Compound; Space group; Functional; Result
BiSe4Y5; C2/m, #12; r²SCAN+rVV10; "Bi-site Vzz 2.27 ×10²¹ V/m²; quadrupole asymmetry parameter for bismuth 0.19; absolute value of the nuclear quadrupole coupling constant of bismuth 23.2 MHz; highest-frequency Bi NQR line 3.85 MHz"
ordered Sr0.5Ca0.5Al; Amm2, #38; r2SCAN; "real part of the dielectric constant at a wavelength of 633 nm -2.6; imaginary part of the dielectric function at 633 nm 13"
AuMg4Zn; I422, #97; r2SCAN; formation energy -0.3 eV per atom
PuIn; P4/mmm; r2SCAN; formation energy -0.4 eV per atom